{"formula": "thermal ALD of PtSi on Si-terminated PtSi(011) (axes b < a < c) from Pt(CH3)3Cp, then SiCl4, then H2", "case": "doses: 10 Pa for 2 s then 100 Pa for 10 s then 100 Pa for 10 s, with 5 s purges", "xc": "a mean-field microkinetic model on optB88-vdW//rev-vdW-DF2 (worse than guessing on published processes)", "remark": "this model missed its lab check; the model has no sink for the precursor's carbon, so any that stays limits growth; saturation is unsure, as dense layers rebuild the surface; no growth of PtSi, with solid C favoured; that may be false, as this functional puts deposition too far uphill", "net Pt growth per cycle at 100 °C [atoms/nm²]": 0.00, "net Si growth per cycle at 100 °C [atoms/nm²]": 0.00, "net Pt growth per cycle at 200 °C [atoms/nm²]": 0.00, "net Si growth per cycle at 200 °C [atoms/nm²]": 0.00, "net Pt growth per cycle at 300 °C [atoms/nm²]": 0.00, "net Si growth per cycle at 300 °C [atoms/nm²]": 0.00}